First-principles data

The C_N–S_N pair in BN (boron nitride) [F-43m] (charge +1, spin 1/2, about Cs symmetry, nucleus: B with 4 N at 1.56 to 1.58 Å, 3.97 Å from the atom with the most spin) was studied in HSE06, where its ¹¹B quadrupolar coupling constant CQ equals 0.33 MHz, its nuclear quadrupole coupling asymmetry η equals 0.06, its atomic spin population (Voronoi partitioning) equals 0.013 electrons, its atomic s spin population ρs (PAW sphere) equals 0.001 electrons and its site-projected net spin of p character (PAW sphere) equals 0.010 electrons.